DFT results

compound; symmetry; case; functional; remark; result
Ru₃Ta₂Nb; Cmmm; -; DFT (r2SCAN); -; "density of states within about 0.4 eV of the Fermi level 0.853 states/eV per atom; highest zone-centre vibration of the computed cell 220.4 cm⁻¹"
Hf3STe5; R3; -; DFT (LDA); -; density of states within about 0.4 eV of the Fermi level 0.241 states/eV per atom
D1a Ni₄Mo; -; -; DFT-PBEsol; -; "density of states within about 0.4 eV of the Fermi level 1.066 states/eV per atom; highest zone-centre vibration of the computed cell 277.8 cm⁻¹"
Ta4Zr; P-1; -; LAK; -; density of states within about 0.4 eV of the Fermi level 1.253 states/eV per atom
Sc2Rh4CuPtB2; I4/mmm; -; DFT (r2SCAN); -; "density of states within about 0.4 eV of the Fermi level 0.366 states/eV per atom; highest zone-centre vibration of the computed cell 694.0 cm⁻¹"
ordered ZrTaSi₀.₅Ge₀.₅; Imma; +1% biaxial strain in the (001) plane; DFT-PBEsol; -; "density of states within about 0.4 eV of the Fermi level 0.441 states/eV per atom; energy relative to the unstrained cell 4.133 meV/atom; mean in-plane stress, positive in tension 3.538 GPa"
W₂Ca₃P₆; I4/mmm; -; MS0; -; density of states within about 0.4 eV of the Fermi level 0.490 states/eV per atom
In₂CdNi₉; P3̄m1; -; HISS; doubtful: the cell isn't fully relaxed; "density of states within about 0.4 eV of the Fermi level 0.265 states/eV per atom; spin polarisation near the Fermi level -17.85 %; largest spin moment on one atom 0.989 μB"
Cu₈Ni₃Co; P3̄m1; -; DFT (r2SCAN); -; "density of states within about 0.4 eV of the Fermi level 0.560 states/eV per atom; spin polarisation near the Fermi level -36.90 %; highest zone-centre vibration of the computed cell 277.1 cm⁻¹; largest spin moment on one atom 2.010 μB; energy of mixing from NiCu2 and CoCu2 in the P-3m1 structure -0.329 meV/atom"
ZrSn3Te7Se; Pm; -; hybrid DFT (HSE06); -; density of states within about 0.4 eV of the Fermi level 0.496 states/eV per atom
In₃Y₆PN₂; C2/m; -; rev-vdW-DF2; -; density of states within about 0.4 eV of the Fermi level 0.486 states/eV per atom
Zr4C3O; Pm-3m; -; hybrid DFT (HSE06); -; "density of states within about 0.4 eV of the Fermi level 0.211 states/eV per atom; shear modulus (Hill average) 185.1 GPa; Young's modulus (Hill average) 442.6 GPa; highest zone-centre vibration of the computed cell 551.1 cm⁻¹; Poisson's ratio (Hill average) 0.195; longitudinal speed of sound in a polycrystal 8.434 km/s"
SrAl2PtPb; Fmm2; -; N12; -; density of states within about 0.4 eV of the Fermi level 0.356 states/eV per atom
Al₂PtRu; P4/mmm; -; DFT-PBEsol; doubtful: it relaxed to a cell whose proportions differ from the given one's by over 8%; "density of states within about 0.4 eV of the Fermi level 0.201 states/eV per atom; highest zone-centre vibration of the computed cell 352.1 cm⁻¹; energy of mixing from RuAl and PtAl in the Pm-3m structure -144.6 meV/atom"
AlWTaTi; P4mm; -; rev-vdW-DF2; -; density of states within about 0.4 eV of the Fermi level 0.578 states/eV per atom
HfNiCuAl; Imm2; -; DFT (LDA); -; density of states within about 0.4 eV of the Fermi level 0.460 states/eV per atom